{"compound": "LiSr2CuH6", "space_group": "Fm-3m", "method": "r2SCAN+rVV10", "volume per atom [Å^3/atom]": 11}
{"compound": "ordered Ga0.2Al0.8As", "space_group": "Imm2", "method": "r2SCAN+rVV10", "volume per atom [Å^3/atom]": 23}
{"compound": "Ca3Al2As4", "space_group": "Pnnm", "method": "r2SCAN+rVV10", "volume per atom [Å^3/atom]": 24}
{"compound": "HgTl2", "space_group": "I4/mmm", "method": "r2SCAN meta-GGA", "volume per atom [Å^3/atom]": 29}